We ran HSE06 on the B–Mn complex (B_Ga–Mn_Ga) in wurtzite GaN (charge -1, spin 5/2, about C1 symmetry, nucleus: Ga with 4 N at 1.91 to 1.96 Å, 3.17 Å from the atom with the most spin, mean of 2 alike) and found that its nuclear quadrupole coupling constant (NQCC) of gallium-69 is -11.1 MHz, its EFG asymmetry parameter η is 0.15, its net spin within the atom's Voronoi cell is 0.007 electrons, its spin-up minus spin-down s occupation in the atom's PAW sphere is 0.002 electrons, its PAW-sphere p spin population of the atom is 0.003 electrons and its d contribution to the site's PAW-sphere spin magnetisation is 0.002 electrons.